DFT results

Compound	Case	Method	Remark	C 1s chemical shift ΔEb against C with 3 H and one C as neighbours in triethylgallium vapour [eV]
bare a-InGaZnO4 surface	C atom (bonded to 3 H and C; C-C 1.53 Å; 0.6 Å above the adsorbate-free surface's top heavy atom) of intact adsorbed GaEt3, coverage 0.86 per nm²	HSE06 ΔSCF on r²SCAN+rVV10 geometries	not checked against measurements; one small patch, and a learned potential made the glass; partly dissociated, with a bond stretched by over 18%; at best metastable, as a reacted form is lower	-0.29